Hg3Cd3Se2Te4 (P1, No. 1), neutral cadmium monovacancy (site 2 of 3), 24-atom cell | r2SCAN | average nearest-neighbor outward relaxation at the defect site: -0.032 Å | maximum host-atom displacement: 0.933 Å
RhRuBaP2 (I-4m2, No. 119) | PET-MAD-S 1.6 (machine-learned potential) | volume per atom: 20 Å³/atom
Sr3P2 (P-3m1), (10-10) surface, 8.8 Å film | r2SCAN | E_vac − E_CBM: 3.0 eV
strontium aluminum niobate (Sr2AlNbO6) (I4/m, No. 87) | HISS+SOC | calculated largest energy gap near the Fermi level: 5.310 eV | calculated HOMO-LUMO gap: 5.310 eV